- Ru(tmm) adsorbed on Ru(0001), tmm: trimethylenemethane: rev-vdW-DF2 (remark: this method missed its lab check) formation energy (reference species: Ru(s), CH4(g), H2(g)) 3.75 eV
- atomic O adsorbed on Mo(110) precovered with 5.3 Br per nm², 1.12 nm² cell: RPBE//rev-vdW-DF2 (remark: the same calculation in rev-vdW-DF2 missed its lab check on clean surfaces) energy of formation from H2O(g) and H2(g) -0.94 eV, ΔE_ads relative to the clean surface (positive = weaker adsorption) 0.47 eV